First-principles data

formula & system & theory & remark & energy of the transition state less that on the clean surface, both relative to the gas [eV] \\
\hline
step Rh(acac)3* → Rh(acac)2* + acac* on the (211) face of rhodium precovered by 1.1 acetylacetonate adsorbates per nm² & 1.78 nm² cell, acac: acetylacetonate & RPBE//rev-vdW-DF2 & DFT didn't follow the whole path; the clean surface's value is doubtful & 0.67 \\
the reaction CH3OH* → CH3O* + H* on Ru(10-15) precovered with 1.8 (Cp) per nm² & 1.69 nm² cell & rev-vdW-DF2 & this method missed its lab check on clean surfaces' barriers; the clean surface's cell may differ in width & 0.37 \\